First-principles data

Within rev-vdW-DF2, an ordered monolayer of the carboxylic acid C13H10O2 (R-COOH → RCOO* + ½ H2, R = biphenyl-4-yl) on (0001) face of bare ruthenium (3.97 molecules/nm², 2 per cell) (remark: this kind of calculation missed its lab check; such tilts were far too large) is found to have a mean polar angle of the tail axes w.r.t. the surface normal of 10.5 deg.